First-principles data

Crystal & Space group & System & Functional & Work function Φ [eV] \\
\hline
TiNb$_{2}$C$_{2}$ & C2/c & (110) surface, 8.9 Å thick layer & HSE06 & 3.50 \\